crystal; symmetry; theory; bulk modulus B0 [GPa]
V2P4S13; #2; r2SCAN+rVV10; 18
AlOs2Si; #225; r²SCAN; 289